Computed values

formula & system & theory & remark & min E_seg vs. substitutional solute in bulk NiAl (E_seg < 0: segregation favored) [eV] \\
\hline
Mo substituting for Ni at the coincidence interface of NiAl(110) with Ru(0001) & one solute atom per 0.93 nm², matched at 8:15 surface cells, rotated by 30°, Ru strained by -0.2% and -2.2% & RPBE & not checked against measurements; an idealized interface, with no sites tried inside the Ru & -0.59 \\